Computed values

| crystal | space group | case | method | remark | result |
|---|---|---|---|---|---|
| Nb8Au | I4/mmm | (100) surface, 14.5 Å film | DFT-HSE06 | - | WF 3.75 eV |
| RuCo2CuAl4 | I4/mmm | (100) surface plane, 3.9 Å thick | PBEsol+SOC | - | magnetization M 0.31 μ_B/atom |
| Zn2GeO4 | R-3 | - | DFT-r2SCAN | - | maximum zone-centre vibrational frequency of the computational cell 797.6 1/cm |
| Ta2WO6 | P4_2/mnm | (001) surface plane, 4.2 Å thick | DFT-r2SCAN | - | E_surf 2.07 J/m2 |
| KNaPdSe2 | Cmc2_1 | (110) surface plane, 14.3 Å thick | DFT-HSE06 | - | electron affinity 3.64 eV |
| HfS2 | - | As substituting for S in a sheet, 1 in 24 | DFT-r2SCAN | - | WF 6.46 eV |
| Mo4Ge3Si5 | P4mm | Ta substituting for Mo (site 4 of 4), 1 in 16 | OFR2 | - | D(E) averaged from about 0.4 eV below to about 0.4 eV above EF 0.195 states/eV per atom |
| Ti5FeN6 | C2/m | neutral Fe antisite on the Ti site (site 3 of 3), 36 atoms per supercell | DFT-HSE06 | not the ground state | D(E) averaged from about 0.4 eV below to about 0.4 eV above EF 0.221 states/eV per atom; DOS spin polarization near EF -13.32 %; total magnetic moment per cell 16.08 Bohr magnetons; largest local magnetic moment (spin contribution) 3.530 Bohr magnetons |
| SiGe2 | C222_1 | - | PET-OMAD-S (machine-learned potential) | - | polycrystalline shear modulus in the Voigt-Reuss-Hill approximation 39.76 GPa; Young's modulus (Voigt–Reuss–Hill average) 97.72 GPa; ν (Hill average) 0.229; empirically predicted hardness HV 6.003 GPa; polycrystalline longitudinal elastic wave velocity vl 4.758 km s⁻¹; isotropic aggregate VS 2.821 km s⁻¹ |
| PtAgCu6 | P4/mmm | neutral vacancy on the Cu sublattice (next to 4 Ag and 8 Cu), 32-atom cell, chemical potentials of the pure elements | DFT-PBEsol | - | formation enthalpy 0.95 eV |
| YScPt2 | Fm-3m | (110) surface plane, 7.1 Å thick | HSEsol | doubtful: it includes the strain energy of another functional's geometry | E_surf 1.24 J/m2 |
| CaPt2Au4 | I4/mmm | - | r2SCAN+SOC | - | average volume per atom 18.4 Å³ per atom |
| IrSn | P-3m1 | substitutional Sb impurity at the Sn site, on 1 of 18 sublattice sites | DFT-PBEsol | - | D(E) averaged from about 0.4 eV below to about 0.4 eV above EF 0.435 states/eV per atom |
| ordered Ga0.75Al0.25P0.5As0.5 | Cmm2 | neutral Al antisite on the As site, 32-atom cell, chemical potentials of the pure elements | DFT-r2SCAN | - | formation enthalpy 3.36 eV |
| La2W3O12 | C2/c | - | DFT-HSE06 | - | median of the optical transition energies 9.695 eV |
| Sc3Pd12Sb | P4/mmm | neutral Sb antisite on the Pd site (site 2 of 5), 32 atoms per supercell | DFT-r2SCAN | - | mean outward NN displacement Δr around the defect 0.028 angstrom; displacement d_max of the most displaced host atom 0.052 angstrom |
| Mg2FeGa3 | Cmcm | (010) surface, 8.5 Å film | DFT-HSE06 | - | WF 3.77 eV |
| WMo8 | I4/mmm | - | HISS | - | computed energy gap 0.00 eV |
| Sc5As4S | I4/m | (110) surface plane, 12.0 Å thick | HISS | - | computed energy gap 0.00 eV |
| PtNiCu3 | Imm2 | - | OFR2 | - | D(E) averaged from about 0.2 eV below to about 0.2 eV above EF 0.689 states/eV per atom |
| Ga5AlP3As3 | P3m1 | Sn substituting for Ga (site 1 of 5), 1 in 15 | DFT (LDA) | doubtful: it includes the strain energy of another functional's geometry | substitution energy 1.54 eV |
| ZnGa2O4 spinel | - | substitutional Rh impurity at the Zn site, with 25% rhodium | B3PW91 | - | computed largest eigenvalue gap in the neighborhood of the Fermi level 2.939 eV; computed E_gap (HOMO-LUMO) 2.939 eV; total magnetic moment per cell 3 Bohr magnetons; largest local magnetic moment (spin contribution) 2.281 Bohr magnetons |
| In5AlN5As | P1 | substitutional Ga impurity at the In site (site 3 of 5), on 1 of 10 sublattice sites | DFT (LDA) | doubtful: it includes the strain energy of another functional's geometry | substitution energy -0.23 eV |
| TiPd | P4/mmm | (110) surface, 3.9 Å film | DFT-HSE06 | doubtful: it includes the strain energy of another functional's geometry | E_surf 1.89 J/m2 |